According to PBEsol, Be2MgHgSe4 (I-4) (on the lattice of Be2CdHgSe4) has a static dielectric constant of 11.1. At the r2SCAN level, Lu2Ge2O7 (C2/m) shows a static dielectric constant of 13.5. At the PBEsol level, CaSrNI (P-3m1) shows a static dielectric constant of 15.6. At the r2SCAN level, ZrZnCu2Se4 (I-42m) (remark: doubtful) shows a static dielectric constant of 11.9. At the PBEsol+D3(BJ)-ATM level, SnCdF6 (Fm-3m) shows a static dielectric constant of 5.4. At the r2SCAN level, ZnCa2O2ClBr (I4mm) shows a static dielectric constant of 13.7. According to PBEsol, Pt2CdZnMg2O8 (Imm2) (+1% uniaxial strain along [010], other dimensions held) (remark: doubtful) has a static dielectric constant of 10.6. At the PBEsol level, LiNbO3-type ZnGeO3 (R3c) shows a static dielectric constant of 18.9. According to r2SCAN, Cd2SiTe4 (I-42m) (on the lattice of Mg2SiTe4) has a static dielectric constant of 10.4. At the r2SCAN level, AuBa2O2Cl (R-3m) (-1% biaxial strain in the (11-20) plane) shows a static dielectric constant of 8.5. At the r2SCAN level, CdAl2O4 (Pnma) shows a static dielectric constant of 12.8. According to PBEsol, MgGeSb2O8 (C2/m) (remark: doubtful) has a static dielectric constant of 13.9.